Computed values

- ordered Mg0.2Zn0.8S (space group I-4, No. 82), neutral Zn vacancy defect (Vac_{Zn}), Zn-rich: r2SCAN+rVV10 energy of formation 4.7 eV
- SnY5Te4 (space group I4/m, No. 87): r2SCAN compression modulus 63 GPa
- Na2CuIn2 (space group R-3m): r2SCAN ρ 5.27 g cm⁻³, energy relative to the most stable decomposition products 147 meV per atom, cohesion energy 2.22 eV per atom, D(EF) 0.23 per eV per atom
- ordered In0.75Ga0.25P (space group I-42m, No. 121): r2SCAN+rVV10 modulus of elasticity in shear 38 GPa, modulus of elasticity in tension 98 GPa
- Ca2Ni3Si2 (space group Pmma), (102) surface, no spin: r2SCAN surface energy σ 1.4 J/m2
- tetragonal ZrOS (space group P4/nmm): HSE06 calculated band-gap energy 1.7 eV
- Bi2TeSe6 (space group C2/m, No. 12): r2SCAN+D4 modulus of elasticity in shear 8 GPa, modulus of elasticity in tension 23 GPa
- V2HfO6 (110) (space group Pbcn, No. 60), on: anion: r2SCAN+U E_ads(H) on an anion -0.94 eV
- HfFe8Se15 (space group P1, No. 1): HSE06 calculated smallest direct band-gap energy Eg,dir 0.64 eV
- SnMg26Se27 (space group Fm-3m, No. 225): r2SCANh calculated band-gap energy 2.5 eV
- OsPdSb6 (space group C2/m): r2SCANh average volume per atom 26 Å³ per atom
- sillenite GaBi12O20 (211): r2SCAN+rVV10 surface energy σ 0.7 J/m2
- Bi13Ba6Se26 (space group Pm, No. 6): r2SCAN+rVV10 net spin moment 0.0 μB per atom
- NbCu2YSr2O8 (space group P4/mmm, No. 123): r2SCAN+U heat of formation -2.7 eV per atom
- Ag3PS4 (space group Pmn2_1, No. 31), Pd replacing Ag (Pd_{Ag}): the study of a defect (r2SCAN, along one configuration coordinate) Huang-Rhys factor of the defect 11.1, acceptor emission bandwidth at RT 0.31 eV
- NiTaCs2Te4 (20-3) (space group C2/c, No. 15): r2SCAN+rVV10 surface energy σ 0.2 J/m2
- ordered CuAlTe0.5S1.5 (space group C2, No. 5), O interstitial (O_{i}): r2SCAN, against HSE06's band edges acceptor ionization energy 0.80 eV, depth of the deepest CTL from the closest band edge 0.80 eV
- HgXe7I8F56 (13-1) (space group C2/m, No. 12): r2SCAN+rVV10 surface energy σ 0.2 J/m2
- Hf3BN2 (010) (space group Immm, No. 71): RPBE adsorption energy of intact N2 (RPBE) -0.21 eV
- Al48Co4Y16C (space group Imm2, No. 44), no spin: r2SCAN heat of formation -0.5 eV per atom
- RbCrF4 (space group P4/mbm): r2SCAN+U average volume per atom 15 Å³ per atom
- CrTeSe4 (space group P2/m, No. 10): vdW-DF-cx average volume per atom 23 Å³ per atom
- Zr2Co3Si5 (space group Ibam): r2SCAN average volume per atom 14 Å³ per atom
- SnLi2Se3 (space group Cc, No. 9): the study of doping limits (r2SCAN+rVV10, against HSE06's band edges) E_CBM − E_pin for n-type doping -0.02 eV, p-type Fermi-level pinning energy above the valence-band maximum 0.48 eV, larger of the n-type and p-type doping limits 0.48 eV